Calculated properties

## zinc germanium nitride (ZnGeN2) (Ima2)
DFT-LDA results
D(E) averaged from about 0.2 eV below to about 0.2 eV above EF: 0.025 states/eV per atom

## In2AlAsSb2 (F222), +1.5% biaxial strain in the (001) plane
DFT-LDA results
D(E) averaged from about 0.2 eV below to about 0.2 eV above EF: 0.404 states/eV per atom